{"formula": "tetragonal (P42/nmc) HfO2 co-doped with 12.5 at.% Y and 6.25 at.% W (cation basis)", "case": "stress-free, one quasi-random Hf26Y4W2O64 cell", "xc": "r2SCAN+rVV10", "remark": "the tetragonal cell is distorted, and is tetragonal only on average", "average volume per cation [Å³]": 33.70}
{"formula": "antipolar orthorhombic (Pbca) ZrO2 with Y on 12.5% of the cation sites and W on 6.25% of the cation sites", "case": "stress-free, one quasi-random Zr26Y4W2O64 cell", "xc": "r2SCAN+rVV10", "average volume per cation [Å³]": 34.10}